Simulation summary

| Compound | Case | Method | Remark | Result |
|---|---|---|---|---|
| amorphous InGaZnO4 generated with a cooling rate of 270 K/ps | In atom (bonded to 5 O at 2.09 to 2.13 Å), pristine structure from quench run 7 | LAK on r2SCAN geometries | such values missed their lab check, which had only other elements; a learned potential made the glass | ¹¹⁵In C_Q 244 MHz |
| In2O3 in the amorphous state | In atom (bonded to 5 O; 3.87 Å from the defect) at an O vacancy (charge +2; the missing O was bonded to 4 In; nearest metals In at 2.2 Å, In at 2.5 Å, In at 2.9 Å, In at 3.0 Å and In at 3.6 Å) | LAK on r2SCAN geometries | such values missed their lab check, which had only other elements; a learned potential made the glass | ¹¹⁵In C_Q 258 MHz |
| amorphous In-Ga-Zn oxide (In:Ga:Zn = 2:1:1) | In atom (neighbours O at 2.06, 2.07, 2.07 and 2.13 Å; nearest metal In at 3.24 Å; 2.23 Å from the defect) at an O vacancy (charge +2; the missing O was bonded to 3 In; nearest metals In at 2.2 Å, In at 2.5 Å, Ga at 2.7 Å, Zn at 2.7 Å and Zn at 2.8 Å) | r²SCAN | such values missed their lab check, which had only other elements; a learned potential made the glass; includes a lasting rearrangement of the glass | ¹¹⁵In C_Q 225 MHz; EFG tensor asymmetry 0.80 |
| amorphous In-Ga-Zn oxide (In:Ga:Zn = 10:1:1) | In atom (bonded to 5 O; 3.79 Å from the defect) at an O vacancy holding one H (charge -1; as H on metal; the missing O was bonded to 3 In; nearest metals In at 2.1 Å, In at 2.2 Å, In at 2.4 Å, Ga at 2.9 Å and In at 3.5 Å) | LAK on r2SCAN geometries | such values missed their lab check, which had only other elements; a learned potential made the glass; it may ionize in a larger cell; metals trap two of the electrons, and in HSE06 such forms are almost never as stable as charge +1; includes a lasting rearrangement of the glass | ¹¹⁵In C_Q 221 MHz |
| amorphous multicomponent oxide with In, Ga and Zn cations in a mole ratio of 5:1:6 | In atom (bonded to 4 O at 2.05 to 2.12 Å), pristine structure from quench run 4 | r²SCAN | such values missed their lab check, which had only other elements; a learned potential made the glass | ¹¹⁵In C_Q 174 MHz; EFG tensor asymmetry 0.54 |
| amorphous multicomponent oxide with In, Ga and Zn cations in a mole ratio of 4:2:3 | In atom (with a share of the trapped electrons; neighbours O at 2.13, 2.14, 2.14 and 2.32 Å; nearest metal Ga at 2.61 Å; 4.18 Å from the defect) at interstitial H (charge -1; as a hydroxyl; nearest metals Zn at 2.3 Å, Ga at 2.3 Å, Zn at 2.6 Å, Zn at 2.7 Å and In at 2.7 Å) | HSE06 on r2SCAN geometries | such values missed their lab check, which had only other elements; a learned potential made the glass; metals trap two of the electrons, and in HSE06 such forms are almost never as stable as charge +1 | ¹¹⁵In C_Q -278 MHz; EFG tensor asymmetry 0.25 |
| amorphous In-Ga-Zn oxide (In:Ga:Zn = 3:2:1) | In atom (bonded to 5 O and 1 H; to 5 O without the defect; 1.97 Å from the defect) at an O vacancy holding one H (charge +1; as H on metal; the missing O was bonded to 2 In and 2 Ga; nearest metals Ga at 2.1 Å, In at 2.2 Å, In at 2.2 Å, Ga at 2.4 Å and In at 3.5 Å) | HSE06 on r2SCAN geometries | such values missed their lab check, which had only other elements; a learned potential made the glass | ¹¹⁵In C_Q -222 MHz |
| amorphous indium zinc oxide with an atomic In:Zn ratio of 5:1 | In atom (bonded to 6 O at 2.09 to 2.27 Å), pristine structure from quench run 2 | HSE06 on r2SCAN geometries | such values missed their lab check, which had only other elements; a learned potential made the glass | ¹¹⁵In C_Q -159 MHz |